Computed values

| formula | symmetry | system | method | remark | result |
|---|---|---|---|---|---|
| trigonal Hf$_2$S$_3$Se$_3$Zr | P31m, trigonal | - | optB86b-vdW | - | electron effective mass 0.55 electron masses |
| rhombohedral C$_2$HfTaV | R3m, rhombohedral | C-site Si (next to 3 Ta and 3 V), 1/14 substitution | r2SCAN+SOC | doubtful: it includes the strain energy of another functional's geometry | substitution energy 3.12 eV |
| orthorhombic F$_4$MgPd | Cmmm, orthorhombic | - | PBEsol | - | density of states within about 0.2 eV of the Fermi level 0.808 states/eV per atom |
| rhombohedral ordered In$_{0.25}$Al$_{0.75}$P$_{0.5}$Sb$_{0.5}$ | R3m, rhombohedral | Sb-site Se (next to 4 Al), 1/8 substitution | r2SCAN | - | lattice constant a 4.194 Å; lattice constant c 40.66 Å; mean distance from the doped site to its 4 nearest neighbours 2.586 Å; change in volume per atom -1.183 % |
| tetragonal CN$_3$Nb$_2$Ti$_2$ | P4mm, tetragonal | - | PET-OMat-S (machine-learned potential) | - | lowest optical phonon at the zone centre (negative if imaginary) 129.7 cm⁻¹ |
| orthorhombic HfNb$_6$Ta | Amm2, orthorhombic | Ta-site Mn, 16.7% Mn-doped | r2SCAN+rVV10 | - | density of states within about 0.4 eV of the Fermi level 1.279 states/eV per atom |
| tetragonal GaIr$_2$SiSr$_2$ | P4mm, tetragonal | neutral Ir antisite on the Ga site, periodic cell with 24 atoms | r2SCAN | - | mean outward shift of the defect site's first shell of neighbours -0.049 Å; largest shift of a host atom 0.114 Å |
| Ba4ScPb3O12 | Im-3m | - | HLE17 | - | density of states within about 0.4 eV of the Fermi level 0.718 states/eV per atom |
| tetragonal CsK$_2$O$_4$Os | I$\bar{4}$m2, tetragonal | (1 0 0)-oriented surface, 16.0 Å thick film | r2SCAN+rVV10 | doubtful: it includes the strain energy of another functional's geometry | surface energy 0.47 J/m² |
| cubic C$_7$GeSi$_8$ | F$\bar{4}$3m, cubic | neutral native C interstitial, periodic cell with 64 atoms | mBEEF | - | net spin moment of the cell 2 μB; largest spin moment on one atom 0.382 μB |
| monoclinic TaTi$_2$ | P2$_1$/m, monoclinic | Ti-site Hf (site 1 of 8), 1/32 substitution | HSE06 | doubtful: the cell isn't fully relaxed | density of states within about 0.4 eV of the Fermi level 0.787 states/eV per atom |
| InSeTl | - | slab cut parallel to the (100) plane, thickness ≈ 11 Å, indices referred to the ordered cell, Cs substituted for the outermost Tl | vdW-DF2 | - | ionization energy 1.88 eV |
| tetragonal Al$_2$Co$_3$Ti | P4/mmm, tetragonal | - | OFR2 | doubtful: it includes the strain energy of another functional's geometry | formation energy -0.57 eV per atom |
| HfPd12In3 | P4/mmm | Pt substituting for Pd (site 2 of 5), 1 in 24 | MS1 | doubtful: it includes the strain energy of another functional's geometry | substitution energy 0.05 eV |
| NiSi | Pmmn | (100) surface, 4.4 Å film | MACE-MPA-0 (machine-learned potential) | doubtful | surface energy 1.68 J/m² |
| tetragonal CaRhSi | P4/nmm, tetragonal | - | r2SCAN | - | lattice constant a 4.109 Å; lattice constant c 6.939 Å; density 4.848 g/cm³; mean distance to the nearest neighbour 2.638 Å; shortest distance between two atoms 2.417 Å |
| CrNi5 | P4/mmm | (110) surface, 6.9 Å film | PBEsol | doubtful | density of states within about 0.2 eV of the Fermi level 1.630 states/eV per atom; spin polarisation near the Fermi level -53.51 %; largest spin moment on one atom 1.652 μB |
| rhombohedral Ge$_2$Se$_3$ | R$\bar{3}$m, rhombohedral | Se-site Sb (6-fold site), 1/21 substitution | vdW-DF3-opt2 | - | density of states within about 0.4 eV of the Fermi level 0.422 states/eV per atom |
| Sr4Pd8In3Ga | Fmm2 | - | PET-OMat-S (machine-learned potential) | - | formation energy -0.65 eV per atom |
| orthorhombic STeW | Pmma, orthorhombic | 2D slab, layer number N = 1 | HSE06+D3 | - | electron affinity 3.48 eV |
| orthorhombic AuMg$_2$Sr | Cmcm, orthorhombic | (1 1 0)-oriented surface, 8.2 Å thick film | BEEF-vdW | doubtful: it includes the strain energy of another functional's geometry | surface energy 0.77 J/m² |
| orthorhombic NiV$_2$O$_6$ (nickel metavanadate) | Amm2, orthorhombic | (0 1 0)-oriented surface, 5.3 Å thick film | HSE06 | - | surface energy 0.39 J/m² |
| L10 FeNi | P4/mmm, tetragonal | Fe-site In, 1/16 substitution | r2SCAN | - | density of states within about 0.4 eV of the Fermi level 0.616 states/eV per atom; spin polarisation near the Fermi level -53.29 %; net spin moment of the cell 53.01 μB; largest spin moment on one atom 3.022 μB |
| rhombohedral ordered Hg$_{0.25}$Zn$_{0.75}$S$_{0.75}$Se$_{0.25}$ | R3m, rhombohedral | (11$\bar{2}$0)-oriented surface, 7.8 Å thick film | PBEsol | - | surface energy 0.35 J/m² |
| trigonal ordered In$_{0.125}$Ga$_{0.875}$Te$_{0.25}$Se$_{0.75}$ | P3m1, trigonal | neutral interstitial H, 48 atoms per supercell, pure elements as reference | rVV10 | - | formation energy 1.40 eV |
| Y5SbSe4 | C2/m | Br substituting for Se (site 2 of 2), 1 in 20 | SevenNet-l3i5 (machine-learned potential) | - | substitution energy 1.35 eV |
| tetragonal ZnSnSb$_2$ (zinc tin antimonide) | I$\bar{4}$2d, tetragonal | Zn-site Na, 1/8 substitution | SevenNet-l3i5 (machine-learned potential) | - | substitution energy 0.14 eV |
| trigonal N$_3$Y$_2$Zr | P$\bar{3}$m1, trigonal | (10$\bar{1}$0)-oriented surface, 5.8 Å thick film | r2SCAN | - | mean distance to the nearest neighbour 2.151 Å; distance between the film's outermost nuclei 4.526 Å; shortest distance between two atoms 2.036 Å |
| Ga2S2Te | - | As substituting for Te in a sheet, 1 in 12 | rev-vdW-DF2 | - | work function 5.28 eV |
| fluorite calcium fluoride | - | (3 1 1)-oriented surface, 8.2 Å thick film | HISS | - | electron affinity 1.09 eV |
| triclinic Hg$_4$Mg$_2$S$_2$Se$_3$Te | P1, triclinic | - | HSE06 | - | bulk modulus 50 GPa |
| tetragonal Cu$_2$LuSi$_2$ | I4/mmm, tetragonal | neutral Si vacancy, 25 atoms per supercell, pure elements as reference | PET-OMAD-S (machine-learned potential) | - | formation energy 1.76 eV |